compound & symmetry & system & theory & remark & result \\
\hline
the C11b MoSi2(110) / about 5 Å of melt-quenched TaN / C11b MoSi2(110) junction & - & mean of 3 small samples, listed from the bottom up, close-packed rows parallel & r2SCAN & this method missed its lab check; a learned potential made the glass; it has moments that may be an artifact & unrelaxed work of separation at the weakest rigid cut 3.47 J/m2; relaxed separation work at the cut weakest under rigid separation 2.20 J/m2 \\
CsCl-type RhAl(110) / about 10 Å of melt-quenched TaN / CsCl-type RhAl(110) junction & - & lowest total energy among 3 small samples, stack order bottom → top, close-packed rows aligned parallel & PBEsol & the same calculation in r2SCAN missed its lab check; a learned potential made the glass & unrelaxed work of separation at the weakest rigid cut 2.89 J/m2; relaxed separation work at the cut weakest under rigid separation 2.11 J/m2; rigid work of separation (between the lower RhAl and the TaN) 2.89 J/m²; rigid work of separation (between the TaN and the upper RhAl) 4.16 J/m² \\
MgAl2O4 & Fd-3m & cleavage on the (311) plane, spinel structure, a cut that shares one atomic plane's atoms between the two sides, with O outermost on both sides & PBEsol on rescaled r2SCAN geometries & not checked against measurements; may depend on the slab's thickness; this cut was chosen for its relaxed work, and a flat one may break fewer bonds & sum of the unrelaxed surface energies of the two cleavage faces (γ_1 + γ_2) 5.40 J/m2 \\
hcp Ru(0001) / about 5 Å of melt-quenched TaN / hcp Ru(0001) junction & - & lowest total energy among 3 small samples, stack order bottom → top, close-packed rows aligned parallel & RPBE & the same calculation in r2SCAN missed its lab check; a learned potential made the glass & unrelaxed work of separation at the weakest rigid cut 3.39 J/m2; relaxed separation work at the cut weakest under rigid separation 0.97 J/m2; rigid W_sep of the interface between lower Ru and TaN 4.44 J/m2; rigid W_sep between the TaN and the upper Ru 4.16 J/m2 \\